[a collision-limit estimate on PBE0-D3(BJ)] gas-phase reaction TiCp2I2 → TiCp2I + I (remark: not checked against measurements): log10 of the upper limit to the high-pressure-limit rate constant (s⁻¹) at 200 °C = -1.3, log10 of the upper limit to the high-pressure-limit rate constant (s⁻¹) at 300 °C = 1.9, log10 of the upper limit to the high-pressure-limit rate constant (s⁻¹) at 400 °C = 4.2
[a collision-limit estimate on ωB97M-V//PBE0-D3(BJ)] the gas-phase reaction BCl3(PMe3) → BCl3 + PMe3 (remark: not checked against measurements): log10 of the upper limit to the high-pressure-limit rate constant (s⁻¹) at 200 °C = 5.2, log10 of the upper limit to the high-pressure-limit rate constant (s⁻¹) at 300 °C = 7.5, log10 of the upper limit to the high-pressure-limit rate constant (s⁻¹) at 400 °C = 9.1
[a collision-limit estimate on ωB97M(2)//PBE0-D3(BJ)] gas-phase reaction AuCl(PMe3) → AuCl + PMe3 (remark: not checked against measurements): log10 of the upper limit to the high-pressure-limit rate constant (s⁻¹) at 200 °C = -14.9, log10 of the upper limit to the high-pressure-limit rate constant (s⁻¹) at 300 °C = -9.1, log10 of the upper limit to the high-pressure-limit rate constant (s⁻¹) at 400 °C = -5.1
[a collision-limit estimate on r²SCAN-D4//PBE0-D3(BJ)] gas-phase reaction Si(CH2SiMe3)Cl3 → SiCl3 + CH2SiMe3 (remark: not checked against measurements): log10 of the upper limit to the high-pressure-limit rate constant (s⁻¹) at 200 °C = -19.6, log10 of the upper limit to the high-pressure-limit rate constant (s⁻¹) at 300 °C = -12.5, log10 of the upper limit to the high-pressure-limit rate constant (s⁻¹) at 400 °C = -7.6
[a collision-limit estimate on ωB97M-V//PBE0-D3(BJ)] gas-phase reaction Nb(NtBu)(OMe)3 → Nb(NtBu)(OMe)2 + OMe (remark: not checked against measurements): log10 of the upper limit to the high-pressure-limit rate constant (s⁻¹) at 200 °C = -27.7, log10 of the upper limit to the high-pressure-limit rate constant (s⁻¹) at 300 °C = -19.3, log10 of the upper limit to the high-pressure-limit rate constant (s⁻¹) at 400 °C = -13.4
[a collision-limit estimate on ωB97M(2)//PBE0-D3(BJ)] gas-phase reaction [InCl3]2 → 2 InCl3 (remark: not checked against measurements): log10 of the upper limit to the high-pressure-limit rate constant (s⁻¹) at 200 °C = 4.2, log10 of the upper limit to the high-pressure-limit rate constant (s⁻¹) at 300 °C = 6.7, log10 of the upper limit to the high-pressure-limit rate constant (s⁻¹) at 400 °C = 8.5
[a collision-limit estimate on PBE0-D3(BJ)] gas-phase reaction CBr → C + Br (remark: not checked against measurements): log10 of the upper limit to the high-pressure-limit rate constant (s⁻¹) at 200 °C = -23.0, log10 of the upper limit to the high-pressure-limit rate constant (s⁻¹) at 300 °C = -16.3, log10 of the upper limit to the high-pressure-limit rate constant (s⁻¹) at 400 °C = -11.7
[a collision-limit estimate on r²SCAN-D4//PBE0-D3(BJ)] the gas-phase reaction RhCp(CO)(NMe3) → RhCp(CO) + NMe3 (remark: not checked against measurements; the program warned about an electronic state; a ground state's spin is unsure): log10 of the upper limit to the high-pressure-limit rate constant (s⁻¹) at 200 °C = 3.5, log10 of the upper limit to the high-pressure-limit rate constant (s⁻¹) at 300 °C = 6.2, log10 of the upper limit to the high-pressure-limit rate constant (s⁻¹) at 400 °C = 8.1
[a collision-limit estimate on r²SCAN-D4//PBE0-D3(BJ)] gas-phase reaction [GaCl]2 → 2 GaCl (remark: not checked against measurements): log10 of the upper limit to the high-pressure-limit rate constant (s⁻¹) at 200 °C = 9.2, log10 of the upper limit to the high-pressure-limit rate constant (s⁻¹) at 300 °C = 10.4, log10 of the upper limit to the high-pressure-limit rate constant (s⁻¹) at 400 °C = 11.2
[a collision-limit estimate on ωB97M(2)//PBE0-D3(BJ)] gas-phase reaction TiEt3 → TiEt2 + Et (remark: not checked against measurements): log10 of the upper limit to the high-pressure-limit rate constant (s⁻¹) at 200 °C = -8.9, log10 of the upper limit to the high-pressure-limit rate constant (s⁻¹) at 300 °C = -4.1, log10 of the upper limit to the high-pressure-limit rate constant (s⁻¹) at 400 °C = -0.7
[a collision-limit estimate on PBE0-D3(BJ)] the gas-phase reaction Mg(acac)2(thf) → Mg(acac)2 + THF, acac: acetylacetonato, thf: tetrahydrofuran (remark: not checked against measurements): log10 of the upper limit to the high-pressure-limit rate constant (s⁻¹) at 200 °C = 12.9
[a collision-limit estimate on r²SCAN-D4//PBE0-D3(BJ)] gas-phase reaction MoCl4(OH) → MoCl3(OH) + Cl (remark: not checked against measurements): log10 of the upper limit to the high-pressure-limit rate constant (s⁻¹) at 200 °C = -9.5, log10 of the upper limit to the high-pressure-limit rate constant (s⁻¹) at 300 °C = -4.9, log10 of the upper limit to the high-pressure-limit rate constant (s⁻¹) at 400 °C = -1.6